DFT results

r2SCAN meta-GGA predicts that an O atom (bonded to 2 In and 1 Ga; 2.72 Å from the defect) at an O vacancy (charge 0; the missing O was bonded to 1 Ga and 2 Zn; nearest metals Ga at 1.4 Å, Zn at 1.8 Å, Zn at 1.9 Å, Ga at 2.9 Å and Ga at 3.0 Å) in InGaZnO4 quenched into the amorphous state at 3 K ps⁻¹ (remark: not checked against measurements; a learned potential made the glass; with the core hole its sign may differ) has an O 1s BE shift (initial state only) vs. mean O BE of the defect-free film of -0.12 eV and an initial-state chemical shift of the O 1s XPS binding energy from the same atom's defect-free value of -0.10 eV.